DFT results

* Ba5La3S8 [R-3m], Cl substituting for S (next to 4 Ba and 2 La), 1 in 16: HSE06 hybrid DFT DOS near EF (about ±0.4 eV) 0.315 states/eV per atom
* AsGa5InN5 [Cm, no. 8]: mBEEF DOS near EF (about ±0.4 eV) 0.044 states/eV per atom
* Pb2SnS3 [Pmmn], (110) surface, 11.7 Å film: DFT-LDA (remark: doubtful: it includes the strain energy of another functional's geometry) surface formation energy 0.38 J/m^2
* CdSiSb2 [I-42d]: CAM-B3LYP calculated largest energy gap near the Fermi level 3.040 eV, calculated E_LUMO − E_HOMO 3.040 eV
* (100)-oriented NaORb surface [P4/nmm, no. 129], 10.1 Å film: BLYP+D3(BJ) (remark: doubtful: it includes the strain energy of another functional's geometry) surface formation energy 0.97 J/m^2
* CCa2GaNi2 [Immm, no. 71]: MACE-MPA-0 (machine-learned potential) average volume per atom 18.3 Å³/atom
* Cu3NbNiTi3 [Pmm2, no. 25]: SevenNet-0 (machine-learned potential) bulk elastic modulus 165 GPa
* Mg5NiO6 [C2/m, no. 12], neutral H(i) center, 36-atom cell, from the pure elements: DFT (PBEsol) formation energy 1.36 eV
* IrPd3Yb2 [R-3m, no. 166]: r2SCAN meta-GGA (remark: doubtful: two programs disagree under PBEsol) DOS near EF (about ±0.4 eV) 0.458 states/eV per atom, E_mix (ref. YbIr2 and YbPd2, both Fd-3m) 41.90 meV per atom
* (110)-oriented AuPt5 surface [P4/mmm, no. 123], 7.9 Å film: r2SCAN meta-GGA workfunction 5.64 eV
* BrCl (bromine monochloride) [Cmcm, no. 63], neutral Vac(Br) center, 32-atom cell: r2SCANh calculated largest energy gap near the Fermi level 2.267 eV, total magnetic moment per cell 1 μ_B, maximum atom-resolved spin moment 0.101 μ_B
* IrRh4 [R-3m]: HSE06 hybrid DFT DOS near EF (about ±0.2 eV) 0.899 states/eV per atom
* (001)-oriented MoO6TaV surface [P-42_1m, no. 113], 17.1 Å film: HSE12 ionisation energy 4.78 eV
* As4P4Sc3Y5 [C2/m, no. 12]: PET-OMAD-S (machine-learned potential) average volume per atom 21.4 Å³/atom
* (11-20)-oriented GaPdRu2Sc4 surface [R-3m, no. 166], 4.5 Å film: WC workfunction 2.87 eV
* La8As4PSe3 [R-3m], neutral As vacancy (site 2 of 2), 32-atom cell: r2SCAN+SOC DOS near EF (about ±0.4 eV) 0.427 states/eV per atom
* CoLa6Zn2 [P-62m, no. 189], Ga(Zn) center, 1 in 6: r2SCAN meta-GGA DOS near EF (about ±0.4 eV) 1.147 states/eV per atom
* Ga2In2Sb2Te9 [C2/m, no. 12]: rev-vdW-DF2 density 6.063 g/cm³, average nearest-neighbor distance 2.799 Å, a-axis length 21.34 Å, b-axis length 4.250 Å, c 14.35 Å, β (conventional cell) 132.2 deg
* CaFAt, Sb substituting for Ca in a sheet, 1 in 8: r2SCAN+rVV10 total magnetic moment per cell 1 μ_B, maximum atom-resolved spin moment 0.553 μ_B
* MnZr4 [I4/m, no. 87]: MACE-MPA-0 (machine-learned potential) bulk elastic modulus 94 GPa
* Ge4S2SnTe3 [R3m, no. 160]: r2SCAN meta-GGA average volume per atom 26.1 Å³/atom
* Al5InSb6 [P3m1, no. 156], Sn(In) center, 1 in 4: DFT-LDA (remark: doubtful: it includes the strain energy of another functional's geometry) substitutional energy 0.98 eV
* (010)-oriented Al4AsGaP4 surface [Cm, no. 8], 3.9 Å film: WC (remark: doubtful: it includes the strain energy of another functional's geometry) surface formation energy 0.80 J/m^2
* (11-20)-oriented CuGa2Ni3Zr2 surface [P3m1, no. 156], 6.1 Å film: r2SCAN+rVV10 DOS near EF (about ±0.2 eV) 0.817 states/eV per atom
* In3S4 [I4_1/amd, no. 141], Sn(In) center (6-fold site), 1 in 12: r2SCAN meta-GGA substitutional energy 0.45 eV
* Cl6RbRu [R-3m, no. 166], Br(Cl) center, 1 in 24: N12 calculated largest energy gap near the Fermi level 0.533 eV, calculated E_LUMO − E_HOMO 0.533 eV
* Br4RaSr [R-3m, no. 166], neutral Vac(Br) center (4-fold site), 24-atom cell: TASK total magnetic moment per cell 0.998 μ_B, maximum atom-resolved spin moment 0.025 μ_B
* ReO2F3 (rhenium dioxide trifluoride) [P2_1/c, no. 14], Cl(O) center (site 2 of 2), 1 in 16: HSE06 hybrid DFT (remark: doubtful) calculated largest energy gap near the Fermi level 2.621 eV
* ScSb3Se4Te2 [Cm], sheet, 2 layers: r2SCAN+D3(BJ) (remark: doubtful) ionisation energy 5.80 eV
* CoNi2W [I-4m2, no. 119], neutral Ni(W) center, 32-atom cell: AM05 DOS near EF (about ±0.4 eV) 1.050 states/eV per atom
* Al3AsP2 [Pm, no. 6], neutral Li(i) center, 48-atom cell, from the pure elements: r2SCAN meta-GGA (remark: doubtful: the k-mesh, or the interpolation on it, may be too coarse) formation energy 0.35 eV
* ZnTiO3 (zinc metatitanate) [Cmc2_1, no. 36]: HISS calculated band gap 4.86 eV; vs experiment: ZnTiO3 (R-3): band gap = 3.1 eV